At the r2SCAN+rVV10 level, LaYNi$_{8}$Ge$_{2}$ (Immm) shows a volume of 14.0 Å³ per atom.

According to DFT (PBEsol), Ga$_{2}$Al$_{2}$N$_{3}$P (P3m1) has a volume of 12.8 Å³ per atom.